Formula; Symmetry; System; Theory; Remark; Result
single Sb adatom at a close-packed step of Ni(100); -; -; transition-state theory on r2SCAN+rVV10 with RPBE's prefactor; "this method missed its lab check on barriers; the prefactor is assumed, and may be tenfold off"; "single-path rate of adatom descent at the step via atomic exchange at 25 °C 5.7e-05 s⁻¹; single-path rate of adatom descent at the step via atomic exchange at 100 °C 0.13 s⁻¹; single-path rate of adatom descent at the step via atomic exchange at 250 °C 810 s⁻¹; single-path rate of adatom descent at the step via atomic exchange at 400 °C 100000 s⁻¹"
tetragonal rutile tin(IV) oxide; -; phosphorus substitutional on oxygen, q = +3, P relaxed off-site to a vacancy–interstitial-like geometry, no electron–phonon scattering, defect density 1e20 cm⁻³; r2SCAN + T-matrix and Boltzmann transport; this method missed its lab check on dopants that give free carriers; "mean phonon-defect scattering rate τ⁻¹ at 1.5 THz from the mass perturbation VM alone 0.012 ns⁻¹; mean phonon-defect scattering rate τ⁻¹ at 2 THz from the mass perturbation VM alone 0.037 ns⁻¹; mean phonon-defect scattering rate τ⁻¹ at 3 THz from the mass perturbation VM alone 0.19 ns⁻¹; mean phonon-defect scattering rate τ⁻¹ at 4 THz from the mass perturbation VM alone 1.7 ns⁻¹; mean phonon-defect scattering rate τ⁻¹ at 6 THz from the mass perturbation VM alone 22 ns⁻¹; mean phonon-defect scattering rate τ⁻¹ at 8 THz from the mass perturbation VM alone 9.8 ns⁻¹"
three-coordinated Si defect (2 × N, 1 × O neighbors) near the interface of Si(001) with Si2N2O; -; 3.4 Å into the amorphous Si2N2O from interface 2, total charge 0, reaction: Si• + HF → Si-F + H; r2SCAN; "one path at one site in one model; the released atom ends up bonded, not free; an end point may not be fully relaxed; not checked against measurements"; relative energy of the final state (zero: separated neutral dangling bond and HF gas molecule) -1.04 eV
NH3 coadsorbed with acac on Rh(211) (acac preadsorbed at 1.7 nm⁻²); -; 1.78 nm² cell, acac: acetylacetonate; r2SCAN+rVV10//rev-vdW-DF2; "the same calculation in rev-vdW-DF2 missed its lab check on clean surfaces; the slab's lower magnetic state isn't used; the clean surface's cell may differ in width"; change in E_ads with respect to the pristine surface (positive = less strongly bound) -0.17 eV
anatase (titanium(IV) oxide); -; chromium substitutional on titanium, charge 0, spin 1, about C2v symmetry, nucleus: O with 3 Ti at 1.93 to 1.98 Å, 3.8 Å from the atom with the most spin, mean of 4 alike; DD-PBE0 on HSE06 geometries; -; "¹⁷O A_iso 0.31 MHz; A_dip(¹⁷O) (A∥ = A_iso + 2A_dip) 0.21 MHz; ¹⁷O quadrupolar coupling constant CQ -1.17 MHz; Voronoi spin population of the atom -0.003 electrons"
β-phase Ga2O3 (010) facet with a hydroxyl layer of 5.8 terminally bound and 5.8 bridge-bonded OH per nm²; -; "C atom (in C4H10AlO; bonded to H, O and 2 C) of the adsorbed product of the step O-H* + AlMe2(OiPr) → O-AlMe(OiPr)* + CH4, at a coverage of 0.73/nm²"; PBEsol ΔSCF on r2SCAN+rVV10 geometries; "its lab check passed, but had no case like this; the product may have lower forms"; BE(C 1s) relative to E_vac of the surface prior to adsorption (single-line experimental calibration) 291.36 eV
cubic aluminium; #225; randomly distributed Mo_Al substitutional defects, 5.8 defects per 100 lattice sites; r2SCAN on PBEsol geometries; -; "approximate Al share of the projected DOS at the Fermi level 55 %; approximate Mo share of the projected DOS at the Fermi level 46 %"
O vacancy with added N near the interface of SiO2 on the polar faces of 4H-SiC; -; 0.9 Å inside the amorphous SiO2 layer from interface 1, which it forms with the Si face ((0001)) of 4H-SiC; r2SCAN; "one site in one model; shallow levels aren't counted"; "lowest-formation-energy charge state with the Fermi level at the valence band edge of 4H-SiC 0.00 e; stable charge state at the CBM of 4H-SiC -1 e"
isolated W adatom on Cu(100) with 25% Mg in the top layer; -; -; transition-state theory on PBEsol with r2SCAN+rVV10's prefactor; "not checked against measurements; the adatom is metastable, as it's lower once it enters or rearranges the surface; functionals disagree on its spin; the added element's arrangement is assumed"; "adatom hop rate per path along the easy diffusion direction at 25 °C 0.00032 s⁻¹; adatom hop rate per path along the easy diffusion direction at 100 °C 0.52 s⁻¹; adatom hop rate per path along the easy diffusion direction at 250 °C 2400 s⁻¹; adatom hop rate per path along the easy diffusion direction at 400 °C 250000 s⁻¹"
α-cristobalite SiO2(101) with a single-silanol density of 4.9 nm⁻²; -; band of the Si-O stretch of O bonded to Ru and Si (one mode per cell) at the reacting site before the step O-Ru(C5H5)* + H2O + H2O → O-Ru(OH)* + CpH + H2O (earlier: RuCp2 binds at O-H and loses Cp as CpH), cell area 1.6 nm²; PBEsol; not checked against measurements; per-cell infrared absorption intensity for light polarized normal to the surface 180 km/mol
amorphous mixed oxide of indium, gallium and zinc in the atomic proportions 1:1:4; -; "O atom (of a hydroxyl; neighbours Zn at 1.99 Å (which has 4 O), In at 2.17 Å (6 O), Ga at 2.27 Å (5 O); H at 0.982 Å; 0.98 Å from the defect) at interstitial H (charge +1; as a hydroxyl; nearest metals Zn at 2.3 Å, Ga at 2.6 Å, Ga at 2.7 Å, In at 2.9 Å and Zn at 2.9 Å)"; r2SCAN with a full core hole; "such values missed their lab check; a learned potential made the glass"; "O K-edge NEXAFS onset shift referenced to the same atom without the defect 1.55 eV; O K-edge XAS centroid shift vs. the same atom in the defect-free structure 1.04 eV"
rutile GeO2; P42/mnm; Sc on Ge's site, charge 0, spin 1/2, about Cs symmetry, nucleus: Ge with 6 O at 1.81 to 1.95 Å, 1.95 Å from the atom with the most spin; DD-PBE0 on HSE06 geometries; the isotropic part lacks core polarization; "isotropic hyperfine coupling A_iso of the ⁷³Ge nucleus 6.91 MHz; anisotropic ⁷³Ge hyperfine coupling constant b (A∥ = a + 2b) 0.23 MHz"
O at an interstitial site near the interface between (001)-oriented silicon and its SiO2 overlayer in model 3; -; 0.1 Å into Si from interface 1, 2 Si bonds at q = 0, 2 Si bonds at q = -2; HSE06; "one site in one model; one charge is only metastable; its rebonding leaves an atom further out short of a bond; this method missed its lab check; includes rebonding"; "ε_vert(-1→0) − EV(Si) 0.16 eV; E_rel (q: -1 → 0, after the vertical transition) 3.68 eV; mass-weighted displacement ΔQ between charge states 0 and -1 12.2 amu^½ Å"
amorphous mixed oxide of indium, gallium and zinc in the atomic proportions 5:1:3; -; O atom (bonded to 3 In at 2.14 to 2.18 Å), defect-free, melt-quenched sample 6; LAK on r2SCAN geometries; "such values missed their lab check; a learned potential made the glass"; electric quadrupole coupling constant C_Q of the O-17 nucleus 3.90 MHz
hydroxylated w-ZnO(0001) with a bridging OH coverage of 5.6 nm⁻²; -; "surface Zn atom (bonded to 3 O, and to O of the adsorbate; 1.4 Å below the adsorbate-free surface's top heavy atom) beside intact adsorbed acetylacetone (enol), at a coverage of 0.92/nm²"; r2SCAN+rVV10; "the slab has an unscreened polarization field; at best metastable, as a reacted form is lower; a bond of the surface opens"; "shortest Zn–O bond 1.94 angstrom; distance from Zn to its farthest bonded O neighbor 1.97 angstrom; surface–adsorbate Zn–O bond length 2.08 angstrom"
regular Ge-Ge bond with an added H atom near the nitrided GeO2/Ge(001) interface; -; 1.1 Å deep in Ge, measured from interface 2; TASK; "one site in one model; a metastable level in HSE06; the passivant doesn't stay bonded at the defect; the defect moves or rebonds away from this site; its depth differs with its charge; the same calculation in HSE06 missed its lab check"; thermodynamic charge-state transition energy (0/-1) from the top of the germanium valence band 0.21 eV
orthorhombic Pmc2₁ MgZnO2 with Sb at 1.3×10²¹ cm⁻³ on 6.25% of Zn sites; -; ordered (non-random) alloy, ordered array of neutral dopants, undoped-host r2SCAN cell, site point group Cs, SOC off; LAK on r2SCAN geometries; "not checked against measurements; another form is close in energy, and other methods may prefer it"; "calculated centre of gravity of the impurity band in the band gap above the top of the valence band 0.92 eV; calculated onset of the in-gap impurity band (VBM set to zero) 0.82 eV; calculated maximum energy of the in-gap impurity band (IB), referenced to Ev 0.97 eV; proportion of in-gap impurity band states occupied by electrons 100 %; weight of the in-gap impurity states on the Sb site 20 %; contribution of the atoms neighboring Sb to the in-gap impurity band 51 %"
silicon dangling bond with two Si neighbors and one O neighbor, near the interface between Si(001) and Al2O3; -; 0.6 Å into the Si from interface 1, the upper (001) face of Si against Al2O3, total charge 0, reaction: Si-H + NH3 → Si-NH2 + H2; r2SCAN; "one path at one site in one model; the bonds that change differ from those named; the products have a lower arrangement; only H's modes are counted, with one too many at the saddle; not checked against measurements"; "zero-point energy contribution to the forward reaction barrier for hydrogen (¹H) -0.067 eV; zero-point vibrational energy (ZPVE) correction to the forward barrier height, deuterium case -0.047 eV; zero-point energy correction to the reverse barrier for hydrogen 0.067 eV; ZPE(transition state) − ZPE(final state) for deuterium 0.047 eV; ΔZPE of reaction for H -0.134 eV; change in reaction energy due to zero-point energy, deuterated -0.094 eV"
an O vacancy near the interface of SiO2 on relaxed Si0.25Ge0.75(001); -; 3.1 Å into the amorphous SiO2 from interface 1, at a site bonded to 2 Si; HSE06; one site in one model; "net magnetic moment (spin only) in charge state 0 0.00 μ_B; shortest Si-Si distance across the vacancy in charge state 0 2.46 angstrom"
θ-aluminium oxide; -; hafnium substitutional on aluminum neighboring interstitial hydrogen, charge -2, Cs symmetry, local vibrational mode: the 3rd highest of 3; r2SCAN; -; fraction of the mode's kinetic energy localized on the defect's H atom 0.97
surface dissociation step CH3CH2C* + * → CH3CHC* + H* on Si/Ti-terminated Ti5Si3(0001); -; -; optB88-vdW//rev-vdW-DF2; "not checked against measurements; the program warned about an electronic state"; ΔE_rxn (species adsorbed separately) -0.80 eV
polar o-phase (Pca21) Hf0.5Zr0.5O2 (011) film with 8 layers of metal ions and vacuum on both sides; -; polar c axis, alternating Hf and Zr planes, under -1.5% biaxial strain, clean surfaces; r2SCAN+rVV10; "not checked against measurements; it may have no barrier to the lower form; only metastable"; "effective coordination number CN_eff for cation plane 7, starting from the surface with positive polarization charge 6.2; effective coordination number CN_eff for cation plane 8, starting from the surface with positive polarization charge 5.3"
clean NiSi(010) surface (indexed in Pnma with b as the shortest axis); -; "C atom (in C4H9S; bonded to 2 H, C and S) of reacted BuSH (split into C4H9S (on Si) and H (on Si)), at a coverage of 0.89/nm²"; PBEsol ΔSCF on r2SCAN+rVV10 geometries; "not checked against measurements; the thin slab distorts; the surface is metastable, as it has a lower form; other products may be lower"; core-level C 1s binding-energy shift (relative to C bonded to 2 H, C and S in gaseous BuSH, after adding the adsorbate-free surface's work function) -1.74 eV
amorphous mixed oxide of indium, gallium and zinc in the atomic proportions 1:4:1; -; "O atom (bonded to 3 Ga; 2.69 Å from the defect) at an O vacancy holding one H (charge -1; as H on metal; the missing O was bonded to 1 In and 2 Ga; nearest metals In at 1.7 Å, Ga at 1.9 Å, Ga at 1.9 Å, Ga at 3.2 Å and Ga at 3.6 Å)"; HSE06 on r2SCAN geometries; "such values missed their lab check; a learned potential made the glass; metals trap two of the electrons, and in HSE06 such forms are almost never as stable as charge +1"; electric quadrupole coupling constant C_Q of the O-17 nucleus 5.95 MHz